| Crystal | Space group | Case | Method | Remark | Result |
|---|---|---|---|---|---|
| chromium palladium cobalt oxide (CrPd3Co2O6) | #12 | -1.5% biaxial strain in the (001) plane | DFT (PBEsol) | - | DOS near EF (about ±0.4 eV) 0.392 states/eV per atom; spin polarization P close to the Fermi level 19.73 %; largest local magnetic moment (spin contribution) 2.125 Bohr magnetons; E(ε) − E(0) 5.103 meV/atom; average of the two in-plane principal stresses (tension taken as positive) -5.399 GPa |
| titanium cobalt germanide (Ti4Co7Ge6) | #229 | - | DFT (PBEsol) | doubtful | DOS near EF (about ±0.4 eV) 0.612 states/eV per atom |
| strontium hafnium ruthenium oxide (Sr3HfRuO7) | #107 | -0.8% biaxial strain in the (001) plane | DFT (PBE) | doubtful | DOS near EF (about ±0.4 eV) 0.239 states/eV per atom |
| Ti4CoAl7 | Imm2 | -3% biaxial strain in the (001) plane | DFT (PBE) | - | DOS near EF (about ±0.4 eV) 0.578 states/eV per atom; E(ε) − E(0) 21.54 meV/atom; average of the two in-plane principal stresses (tension taken as positive) -8.050 GPa |
| hafnium titanium tantalum oxide (HfTiTa2O8) | #21 | - | r2SCAN meta-GGA | doubtful | DOS near EF (about ±0.4 eV) 0.272 states/eV per atom; spin polarization P close to the Fermi level 60.23 % |
| In3Ga3N4As2 | P3m1 | - | DFT-LDA | - | DOS near EF (about ±0.4 eV) 0.158 states/eV per atom |
| Nb3W3C2N4 | #8 | +1.5% biaxial strain in the (001) plane | r2SCAN meta-GGA | - | DOS near EF (about ±0.4 eV) 0.156 states/eV per atom; average of the two in-plane principal stresses (tension taken as positive) 10.32 GPa |
| HfTaSe2Te2 | #8 | - | DFT (PBE) | doubtful: the average over energy may be far from the value at the Fermi level itself, and can even change the other way | DOS near EF (about ±0.4 eV) 0.472 states/eV per atom |